Calculated properties

Within ωB97X-V, the transition state of the gas-phase protolysis WF6 + CH3C(O)OH → W(CH3C(O)O)F5 + HF (singlet path) is found to have a W···F separation in the bond undergoing cleavage of 2.68 angstrom, a breaking-bond W-F MBO of 0.17, a H···O separation in the bond undergoing cleavage of 1.57 angstrom, a breaking-bond H-O MBO of 0.15, a distance between the W and O atoms of the bond being made of 1.91 angstrom and a MBO(W···O) for the bond being formed of 1.00.